DFT results

| Formula | System | Method | Bond length from Zn to the ligand's sulfuryl O [Å] | Shortest bond length from Zn to water [Å] | Longest bond length from Zn to water [Å] |
|---|---|---|---|---|---|
| aqueous [Zn(HSO4)(H2O)5]⁺ ion | octahedral, singlet, ligand bound by 1 sulfuryl O, protonated at sulfuryl O; ligand, in any protonation state: sulfate | B3LYP-D4/C-PCM with no outer waters | 2.124 | 2.104 | 2.206 |